DFT results

compound	space group	system	functional	remark	result
potassium yttrium tetrafluoride	P4/mmm	temperature: 300	HSE	-	highest principal lattice thermal conductivity at 300 K from the Peierls–Boltzmann equation with the HSE06 hybrid functional 5.39 W m⁻¹ K⁻¹; isotropic average of κ_l at 300 K in the absence of isotopic disorder (HSE06 Boltzmann transport calculation) 4.44 W m⁻¹ K⁻¹; proportion of heat-carrying phonon scattering due to 4-phonon interactions at 300 K (Peierls-Boltzmann equation, HSE06 hybrid functional) 9.0 %; Λ_50 at 300 K (phonon BTE, HSE06) 9.6 nm; HSE06 lattice thermal conductivity in the a direction at 300 K from the phonon BTE 5.39 W m⁻¹ K⁻¹; b-axis lattice thermal conductivity at 300 K (HSE06, phonon BTE) 5.39 W m⁻¹ K⁻¹
HfMoC2	R-3m	-	r²SCAN	-	volume 11.3 Å^3/atom
FeCo2Ni3	Cmmm	-	r²SCAN	-	shear modulus G 92 GPa; Young's modulus E 242 GPa
Zn2(BF4)As	C2	-	r2SCAN+rVV10	-	volume 16.1 Å^3/atom
Mg3W3Si4O10S6F2	Cm	-	r2SCAN+rVV10	-	shear modulus G 40 GPa; Young's modulus E 101 GPa
FeCrO3	Pna2_1	-	r2SCAN+U	-	shear modulus G 66 GPa; Young's modulus E 177 GPa
LuAgS2	I41md	-	HSE	-	theoretical bandgap 1.91 eV
Ag2ZnSiO4	C222_1	-	r2SCAN, averaged at 300 K, over all directions	-	direction-averaged hole mass 4.00 m_e
Cd2InAsS2	Cmc2_1	-	HSE	-	theoretical bandgap 1.01 eV
BaAu2SnTe4	C222_1	temperature: 300	HSE	-	highest principal lattice thermal conductivity at 300 K from the Peierls–Boltzmann equation with the HSE06 hybrid functional 0.57 W m⁻¹ K⁻¹; isotropic average of κ_l at 300 K in the absence of isotopic disorder (HSE06 Boltzmann transport calculation) 0.39 W m⁻¹ K⁻¹; proportion of heat-carrying phonon scattering due to 4-phonon interactions at 300 K (Peierls-Boltzmann equation, HSE06 hybrid functional) 16.7 %; Λ_50 at 300 K (phonon BTE, HSE06) 11.7 nm; HSE06 lattice thermal conductivity in the a direction at 300 K from the phonon BTE 0.57 W m⁻¹ K⁻¹; b-axis lattice thermal conductivity at 300 K (HSE06, phonon BTE) 0.30 W m⁻¹ K⁻¹
ZnAl2TiN4	Pmn2_1	-	r²SCAN	without LO-TO splitting	maximum zone-center phonon frequency (no LO-TO splitting) 788 1/cm
cadmium orthosilicate	Fd-3m	-	r²SCAN	-	theoretical bandgap 1.84 eV
Y5Si2Sb2	Cmce	-	r²SCAN	-	mass density 5.26 g/cm^3; E_compound − E_competing phases -8 meV atom⁻¹; atomization energy per atom 4.97 eV/atom; total density of states (TDOS) at E_F 0.69 per eV per atom
Ta2MoCN2	Amm2	-	r²SCAN	-	shear modulus G 250 GPa; Young's modulus E 609 GPa
CuBe2BSe4	I-42m	-	r2SCAN+rVV10	-	volume 16.9 Å^3/atom
Cs3NiO3	P2_1/c	-	r2SCAN+U	-	volume 23.6 Å^3/atom